Task: estimate the DFT (PBEsol) result for Nd2NiO4 (Fmmm).
Answer: total magnetic moment per atom 0.00 Bohr magnetons per atom

Q: What does revPBE give for Gd3AlB (Pm-3m)?
A: The total magnetic moment per atom is 4.41 Bohr magnetons per atom.

Task: estimate the RPBE result for V2SSe2 (P-3m1) (at 4 GPa).
Answer: total magnetic moment per atom 0.00 Bohr magnetons per atom

Task: estimate the DFT (PBEsol) result for ZrMoCoSi2 (I-4m2) (+1% biaxial strain parallel to (001), zero out-of-plane strain).
Answer: total magnetic moment per atom 0.19 Bohr magnetons per atom

Task: estimate the DFT (r2SCAN) result for Ba3MnVO7 (I4mm).
Answer: total magnetic moment per atom 0.33 Bohr magnetons per atom

Q: What does DFT (PBEsol) give for Mn5CdSe (P4/mmm) (-1.6% equibiaxial strain in (001))?
A: The total magnetic moment per atom is 0.00 Bohr magnetons per atom.

Q: What does DFT (r2SCAN) give for wurtzite manganese mononitride (+2% equibiaxial strain in (0001))?
A: The total magnetic moment per atom is 1.11 Bohr magnetons per atom.

Task: estimate the PW91 result for WReS4 (P-6m2) (at 1.5 GPa).
Answer: total magnetic moment per atom 0.02 Bohr magnetons per atom

Task: estimate the DFT (r2SCAN) result for HfCrN2 (P4/mmm).
Answer: total magnetic moment per atom 0.77 Bohr magnetons per atom

Task: estimate the DFT-LDA result for Mn2FeSb (F-43m) (remark: doubtful).
Answer: total magnetic moment per atom 0.75 Bohr magnetons per atom

Q: What does DFT (PBE) give for a sheet of Cr3CoS4Br4 (+2.4% uniaxial strain along a shortest lattice vector)?
A: The total magnetic moment per atom is 0.75 Bohr magnetons per atom.

Task: estimate the DFT (r2SCAN) result for LiSbMn2O6 (P4mm).
Answer: total magnetic moment per atom 0.60 Bohr magnetons per atom

Q: What does DFT (PBE) give for Co (Fm-3m)?
A: The total magnetic moment per atom is 1.68 Bohr magnetons per atom.
In experiments on Co (Fm-3m), the saturation moment per atom is 1.751 μB (β).

Task: estimate the DFT (r2SCAN) result for cubic iron(II,III) oxide (at 6 GPa).
Answer: total magnetic moment per atom 0.57 Bohr magnetons per atom
As measured, Fe3O4 (magnetite, Fd-3m) at ambient pressure has a saturation moment per atom of 0.586 μB (0 K).

Task: estimate the LAK result for CrFeI4 (Cm).
Answer: total magnetic moment per atom 1.32 Bohr magnetons per atom

Task: estimate the DFT (PBEsol) result for Li3MoF6 (Fm-3m) (at 15 GPa).
Answer: total magnetic moment per atom 0.30 Bohr magnetons per atom

Q: What does PBE+U give for KNiF4 (C2/m)?
A: The total magnetic moment per atom is 0.08 Bohr magnetons per atom.

Q: What does DFT (PBEsol) give for cubic SRO?
A: The total magnetic moment per atom is 0.29 Bohr magnetons per atom.
As measured, SrRuO3 (orthorhombic) has a saturation moment per atom of 0.28 μB (low temperature).

Q: What does DFT (r2SCAN) give for Bi2RuFeO6 (Pmm2) (remark: doubtful)?
A: The total magnetic moment per atom is 0.32 Bohr magnetons per atom.

Q: What does DFT (PBE) give for FeAlO3 (R32) (remark: not the ground state)?
A: The total magnetic moment per atom is 0.94 Bohr magnetons per atom.
In experiments on FeAlO3 (orthorhombic, Pna21), the saturation moment per atom is 0.08 μB (powder, approximate, spontaneous magnetization per Fe).

Task: estimate the DFT (PBEsol) result for Co2CuAl3 (C2/m) (-2.4% equibiaxial strain in (001)).
Answer: total magnetic moment per atom 0.16 Bohr magnetons per atom

Task: estimate the DFT (PBEsol) result for Li2VSe2 (P-4m2) (AFM, alternating (001) planes).
Answer: total magnetic moment per atom 0.00 Bohr magnetons per atom

Task: estimate the DFT (r2SCAN) result for Ir4CoCu4Al7 (Cmm2) (-2.25% biaxial strain in the (100) plane).
Answer: total magnetic moment per atom 0.19 Bohr magnetons per atom

Q: What does r2SCAN+rVV10 give for Sr3ZnFe2O6 (P4/mmm)?
A: The total magnetic moment per atom is 0.62 Bohr magnetons per atom.